GeIrF8 [P21212] was studied in r²SCAN+rVV10, where its density equals 5.80 g/cm³, its energy above competing phases equals 7 meV/atom and its cohesive energy equals 3.95 eV/atom.
Within r2SCAN, Ba2 F1 P1 [#62] is found to have a density of 4.30 g/cm³, an energy above competing phases of 60 meV/atom and a cohesive energy of 4.37 eV/atom.
Ba1 Ir2 O5 [#166] was studied in r2SCAN, where its density equals 9.82 g/cm³ and its cohesive energy equals 5.21 eV/atom.
Mo2 N1 W1 [#12] was studied in r2SCAN, where its density equals 12.46 g/cm³, its energy above competing phases equals 57 meV/atom, its cohesive energy equals 6.22 eV/atom and its states at Fermi level equals 0.50 per eV per atom.
Within r2SCAN, Ho1 Ni1 Pb5 [#63] is found to have a density of 11.00 g/cm³, an energy above competing phases of 80 meV/atom and a states at Fermi level of 0.54 per eV per atom.
Within r²SCAN+rVV10, Sc2Te2Se [Cmc21] is found to have a density of 5.05 g/cm³ and a cohesive energy of 4.82 eV/atom.
Cr1 O7 Sc1 Ta1 [#14] was studied in r²SCAN+rVV10, where its density equals 4.78 g/cm³, its energy above competing phases equals 16 meV/atom and its cohesive energy equals 6.41 eV/atom.
Nb3 Se2 [#139] was studied in r²SCAN+rVV10, where its density equals 7.42 g/cm³, its cohesive energy equals 5.87 eV/atom and its states at Fermi level equals 0.373 per eV per atom.
Within r²SCAN+U, Ni2Sc2O5 [P21/c] is found to have a density of 5.20 g/cm³ and an energy above competing phases of 56 meV/atom.
Cu1 In1 Te4 Zr1 [#6] was studied in r²SCAN+rVV10, where its density equals 6.13 g/cm³, its cohesive energy equals 3.83 eV/atom and its states at Fermi level equals 0.022 per eV per atom.
BaNi2TiO6 [Ama2] was studied in r²SCAN+U, where its density equals 4.83 g/cm³ and its energy above competing phases equals 75 meV/atom.
Al1 In5 O4 [#166] was studied in r2SCAN, where its density equals 6.74 g/cm³, its energy above competing phases equals 37 meV/atom, its cohesive energy equals 4.26 eV/atom and its states at Fermi level equals 0.15 per eV per atom.